Calculations on Sc8SnGe3N2 in Amm2 with HSE03 (remark: doubtful: it includes the strain energy of another functional's geometry) yield a mixing enthalpy with respect to I4/mmm Sc4Sn2N and I4/mmm Sc4Ge2N of 12.20 meV atom⁻¹.